Calculated properties

[r²SCAN+rVV10] RbNaZrS3 (C2/c, no. 15): field gradient Vzz (Rb) = 2.80 ×10²¹ V/m², field gradient's asymmetry (Rb) = 0.64, quadrupole coupling size (Rb) = 9.05 MHz, highest NQR line (Rb) = 4.82 MHz, field gradient Vzz (Na) = -0.29 ×10²¹ V/m², field gradient's asymmetry (Na) = 0.66
[r²SCAN] Ti2Ta3W (P-1, no. 2): field gradient Vzz (W) = 2.66 ×10²¹ V/m², field gradient's asymmetry (W) = 0.87
[r²SCAN] SrMnNiP2 (I-4m2): field gradient Vzz (Sr) = -1.55 ×10²¹ V/m², field gradient's asymmetry (Sr) = 0.00, quadrupole coupling size (Sr) = 11.4 MHz, highest NQR line (Sr) = 1.90 MHz, field gradient Vzz (Mn) = 3.57 ×10²¹ V/m², field gradient's asymmetry (Mn) = 0.00
[r²SCAN] ordered Hf0.5Zr0.5Fe5 (Pmmm, no. 47): field gradient Vzz (Hf) = 25.7 ×10²¹ V/m², field gradient's asymmetry (Hf) = 0.01, quadrupole coupling size (Hf) = 2093 MHz, highest NQR line (Hf) = 449 MHz, field gradient Vzz (Zr) = 10.0 ×10²¹ V/m², field gradient's asymmetry (Zr) = 0.01
[r²SCAN] Y6RhGa2 (P-62m, no. 189): field gradient Vzz (Rh) = 3.74 ×10²¹ V/m², field gradient's asymmetry (Rh) = 0.00, field gradient Vzz (Ga) = 0.96 ×10²¹ V/m², field gradient's asymmetry (Ga) = 0.00, quadrupole coupling size (Ga) = 3.96 MHz, highest NQR line (Ga) = 1.98 MHz
[r²SCAN] PbVO2(SeO3)F (Pbca): field gradient Vzz (Se) = -37.8 ×10²¹ V/m², field gradient's asymmetry (Se) = 0.29, field gradient Vzz (F) = 4.59 ×10²¹ V/m², field gradient's asymmetry (F) = 0.61
[r²SCAN] Ca6Ag5Sn (Immm, no. 71): field gradient Vzz (Sn) = -7.09 ×10²¹ V/m², field gradient's asymmetry (Sn) = 0.38
[r²SCAN+rVV10] RbH2ICl8 (P-1, no. 2): field gradient Vzz (Rb) = -4.57 ×10²¹ V/m², field gradient's asymmetry (Rb) = 0.84, quadrupole coupling size (Rb) = 14.8 MHz, highest NQR line (Rb) = 8.20 MHz, field gradient Vzz (H) = 2.23 ×10²¹ V/m², field gradient's asymmetry (H) = 0.01
[r²SCAN+rVV10] BaGdI4 (C2/c, no. 15): field gradient Vzz (Ba) = 5.03 ×10²¹ V/m², field gradient's asymmetry (Ba) = 0.61, quadrupole coupling size (Ba) = 28.7 MHz, highest NQR line (Ba) = 15.2 MHz, field gradient Vzz (Gd) = -16.0 ×10²¹ V/m², field gradient's asymmetry (Gd) = 0.10
[r²SCAN+rVV10] TlRuBrCl6 (P1, no. 1): field gradient Vzz (Br) = 117 ×10²¹ V/m², field gradient's asymmetry (Br) = 0.10, quadrupole coupling size (Br) = 870 MHz, highest NQR line (Br) = 436 MHz
[r²SCAN] Y3CuSnSe7 (P6_3, no. 173): field gradient Vzz (Sn) = -2.08 ×10²¹ V/m², field gradient's asymmetry (Sn) = 0.00
[r²SCAN] LiPaNS (R-3m, no. 166): field gradient Vzz (Li) = 0.021 ×10²¹ V/m², field gradient's asymmetry (Li) = 0.00, quadrupole coupling size (Li) = 0.021 MHz, highest NQR line (Li) = 0.010 MHz, field gradient Vzz (N) = -0.057 ×10²¹ V/m², field gradient's asymmetry (N) = 0.00
[r²SCAN] Na2SrGdF8 (I-4m2, no. 119): field gradient Vzz (Sr) = -2.06 ×10²¹ V/m², field gradient's asymmetry (Sr) = 0.00, quadrupole coupling size (Sr) = 15.2 MHz, highest NQR line (Sr) = 2.54 MHz, field gradient Vzz (Gd) = -0.70 ×10²¹ V/m², field gradient's asymmetry (Gd) = 0.00
[r²SCAN] Sc2WFe3 (P63/mmc): field gradient Vzz (Sc) = 0.64 ×10²¹ V/m², field gradient's asymmetry (Sc) = 0.00, quadrupole coupling size (Sc) = 3.38 MHz, highest NQR line (Sc) = 0.725 MHz, field gradient Vzz (W) = -21.3 ×10²¹ V/m², field gradient's asymmetry (W) = 0.00
[r²SCAN] Hf2TiPd3 (Cmmm, no. 65): field gradient Vzz (Hf) = 3.62 ×10²¹ V/m², field gradient's asymmetry (Hf) = 0.37, quadrupole coupling size (Hf) = 295 MHz, highest NQR line (Hf) = 62.4 MHz, field gradient Vzz (Ti) = -1.57 ×10²¹ V/m², field gradient's asymmetry (Ti) = 0.83
[r²SCAN] Ce2CrN3 (Immm, no. 71): field gradient Vzz (Cr) = -9.03 ×10²¹ V/m², field gradient's asymmetry (Cr) = 0.92, quadrupole coupling size (Cr) = 32.8 MHz, highest NQR line (Cr) = 18.6 MHz